DFT results

When an individual C atom on an unsupported graphene layer without defects is calculated with r²SCAN+rVV10 (remark: r2SCAN+rVV10 missed the one such barrier measured; bonds of the sheet break open; changing places with one of the sheet's atoms may be far easier; changing places with one of the sheet's atoms is probably far easier), the transition-state energy ETS for penetration (isolated-atom reference) is 1.76 eV.
When one C atom on free-standing pristine monolayer h-BN is calculated with r²SCAN+rVV10 (remark: r2SCAN+rVV10 missed the one such barrier measured; bonds of the sheet break open), the transition-state energy ETS for penetration (isolated-atom reference) is 0.89 eV.
When isolated Ca atom on free-standing monolayer 1H-MoS2 with one ring bounded by three vacant S columns is calculated with HSE06+rVV10 on r²SCAN+rVV10 geometries (remark: the same calculation in r2SCAN+rVV10 missed its lab check), the relative energy of the permeation transition state (reference: isolated atom) is -1.57 eV and the ΔETS for passing through the sheet (ref. adatom on pristine sheet) is -0.03 eV.
We ran RPBE-D3(0) on r²SCAN+rVV10 geometries on one Si atom on free-standing monolayer 1H-MoS2 with two S vacancies, one in each face and as close as they can be (remark: r2SCAN+rVV10 missed the one such barrier measured; bonds of the sheet break open; partly strain, at r2SCAN+rVV10's lattice constant) and found that its transition-state energy ETS for penetration (isolated-atom reference) is -1.26 eV.